Calculated properties

Q: What does HSE06 give for La4O3N2 (C2/m, #12)?
A: The calculated E_g (direct) is 2.73 eV and the calculated band-gap energy (incl. SOC) is 2.60 eV.

Q: What does HSE06 give for Cs2Rb2ZnAs2 (R-3m, #166)?
A: The calculated E_g (direct) is 1.50 eV and the calculated band-gap energy (incl. SOC) is 1.26 eV.

Task: estimate the HSE06 result for Ba2Ca2P2O (I4/mmm, #139).
Answer: calculated E_g (direct) 1.14 eV and calculated band-gap energy (incl. SOC) 1.09 eV

Q: What does HSE06 give for BaYAgS3 (C2/m, #12)?
A: The calculated E_g (direct) is 1.87 eV and the calculated band-gap energy (incl. SOC) is 1.82 eV.

Task: estimate the HSE06 result for C26H16N6 (P-1, #2).
Answer: calculated E_g (direct) 2.80 eV and calculated band-gap energy (incl. SOC) 2.77 eV

Task: estimate the HSE06 result for Ba2PaN3 (C2/m, #12).
Answer: calculated E_g (direct) 1.44 eV, calculated band-gap energy (incl. SOC) 1.28 eV and calculated smallest same-k valence-to-conduction gap with SOC 1.29 eV

Q: What does HSE06 give for AgPtAuF6 (P-31c, #163)?
A: The calculated E_g (direct) is 2.68 eV, the calculated band-gap energy (incl. SOC) is 2.31 eV and the calculated smallest same-k valence-to-conduction gap with SOC is 2.31 eV.

Task: estimate the HSE06 result for K2SnAs2O6 (P-3m1).
Answer: calculated E_g (direct) 4.68 eV, calculated band-gap energy (incl. SOC) 4.18 eV and calculated smallest same-k valence-to-conduction gap with SOC 4.68 eV

Task: estimate the HSE06 result for LiNp2MoO8 (Cmmm).
Answer: calculated E_g (direct) 1.16 eV

Task: estimate the HSE06 result for Na3Pb2PaTe6 (C2/m).
Answer: calculated E_g (direct) 1.85 eV, calculated band-gap energy (incl. SOC) 1.60 eV and calculated smallest same-k valence-to-conduction gap with SOC 1.64 eV

Task: estimate the HSE06 result for Na2YScTe4 (P2/m).
Answer: calculated E_g (direct) 1.59 eV, calculated band-gap energy (incl. SOC) 1.28 eV and calculated smallest same-k valence-to-conduction gap with SOC 1.28 eV

Q: What does HSE06 give for SrCr2O4 (P21/m, #11)?
A: The calculated E_g (direct) is 4.14 eV.